Crystal & Symmetry & expt. & Theory & Remark & Result \\
\hline
MgSiO3 & C2/m & MgSiO3 (perovskite (GdFeO3 type), Pnma): shear modulus = 184.2 GPa (Hill average); MgSiO3 (phase not stated): Young's modulus = 90 GPa (ceramic) & MACE-MPA-0 (machine-learned potential) & - & shear modulus (Hill average) 57.34 GPa; Young's modulus (Hill average) 154.6 GPa \\
ordered Mg0.2Zn0.8O & #44 & - & MACE-MPA-0 (machine-learned potential) & - & shear modulus (Hill average) 42.64 GPa; Young's modulus (Hill average) 115.0 GPa; Poisson's ratio (Hill average) 0.349; longitudinal speed of sound in a polycrystal 6.119 km/s; transverse speed of sound in a polycrystal 2.947 km/s; elastic Debye temperature 426.4 K \\
W2Mo3S3Se7 & #8 & - & PET-OMAD-S+D3(BJ) (machine-learned potential) & - & shear modulus (Hill average) 48.06 GPa; Young's modulus (Hill average) 118.7 GPa; Poisson's ratio (Hill average) 0.235 \\
HgZnSSe & #156 & - & Stillinger-Weber (force field) & - & shear modulus (Hill average) 28.29 GPa; Young's modulus (Hill average) 74.88 GPa; elastic constant C11 109.7 GPa; elastic constant C12 52.44 GPa; elastic constant C13 48.57 GPa; elastic constant C33 117.2 GPa \\
Y2TaNbO8 & #2 & - & MACE-MPA-0 (machine-learned potential) & - & shear modulus (Hill average) 81.43 GPa; Young's modulus (Hill average) 211.3 GPa; highest zone-centre vibration of the computed cell 788.6 cm⁻¹; Poisson's ratio (Hill average) 0.297; longitudinal speed of sound in a polycrystal 6.904 km/s; transverse speed of sound in a polycrystal 3.709 km/s \\
In9Al2GaTe3Se9 & #157 & - & PET-OMAD-S+D3(BJ) (machine-learned potential) & - & shear modulus (Hill average) 17.06 GPa; Young's modulus (Hill average) 43.90 GPa; highest zone-centre vibration of the computed cell 360.6 cm⁻¹; energy of mixing from In3GaTeSe3 and In3AlTeSe3 in the P3m1 structure -0.143 meV/atom \\
Li2GaAlO4 & C2/m & - & GGA-PBE & - & shear modulus (Hill average) 83.31 GPa; Young's modulus (Hill average) 206.6 GPa \\
BaCa2PbO & #123 & - & GGA-PBE & - & shear modulus (Hill average) 29.60 GPa; Young's modulus (Hill average) 72.29 GPa \\
Y3AlO6 & #146 & - & SevenNet-0 (machine-learned potential) & - & shear modulus (Hill average) 64.85 GPa; Young's modulus (Hill average) 168.7 GPa; elastic constant C11 268.8 GPa; elastic constant C12 134.2 GPa; elastic constant C13 87.38 GPa; elastic constant C33 168.7 GPa \\
SrCaAsBr & P4/mmm & - & GGA-PBE & - & shear modulus (Hill average) 22.94 GPa; Young's modulus (Hill average) 57.06 GPa; elastic constant C11 63.04 GPa; elastic constant C12 30.87 GPa; elastic constant C13 9.35 GPa; elastic constant C33 111.0 GPa \\
In4AsPO10 & #1 & - & GGA-PBE & - & shear modulus (Hill average) 40.40 GPa; Young's modulus (Hill average) 103.1 GPa; highest zone-centre vibration of the computed cell 994.5 cm⁻¹; energy of mixing from In2PO5 and In2AsO5 in the P-1 structure 3.574 meV/atom; Poisson's ratio (Hill average) 0.277; longitudinal speed of sound in a polycrystal 4.848 km/s \\
ordered GaP0.2As0.8 & #160 & - & PET-OMAD-S+D3(BJ) (machine-learned potential) & - & shear modulus (Hill average) 39.03 GPa; Young's modulus (Hill average) 99.41 GPa; elastic constant C11 134.4 GPa; elastic constant C12 47.40 GPa; elastic constant C13 38.00 GPa; elastic constant C33 142.7 GPa \\
SnSi5C6 & #156 & - & PET-OMat-S (machine-learned potential) & - & shear modulus (Hill average) 156.2 GPa; Young's modulus (Hill average) 365.0 GPa; elastic constant C11 400.8 GPa; elastic constant C12 88.02 GPa; elastic constant C13 48.87 GPa; elastic constant C33 479.8 GPa \\
Ga3Al2PSbAs3 & #8 & - & PET-OMat-S (machine-learned potential) & - & shear modulus (Hill average) 37.54 GPa; Young's modulus (Hill average) 93.20 GPa; highest zone-centre vibration of the computed cell 396.8 cm⁻¹; energy of mixing from Ga3Al2PAs4 and Ga3Al2PSb4 in the Cm structure 20.86 meV/atom; Poisson's ratio (Hill average) 0.241; Vickers hardness (empirical estimate) 5.669 GPa \\
Mg2Cd2HgTe5 & R3m & - & MACE-MPA-0 (machine-learned potential) & - & shear modulus (Hill average) 12.31 GPa; Young's modulus (Hill average) 32.86 GPa; elastic constant C11 54.22 GPa; elastic constant C12 25.60 GPa; elastic constant C13 20.50 GPa; elastic constant C33 55.45 GPa \\
Sn2Si3C2Ge3 & #160 & - & SevenNet-l3i5 (machine-learned potential) & doubtful: it relaxed to a cell whose proportions differ from the given one's by over 8% & shear modulus (Hill average) 21.43 GPa; Young's modulus (Hill average) 59.24 GPa; elastic constant C11 98.90 GPa; elastic constant C12 57.85 GPa; elastic constant C13 82.10 GPa; elastic constant C33 163.5 GPa \\